Simulation summary

ordered Hf₀.₅Zr₀.₅NCl [C2/m, No. 12], freestanding sheet, thickness of 2 layers by PBE+D3(BJ) -> hole effective mass (harmonic mean over directions) 1.910 mₑ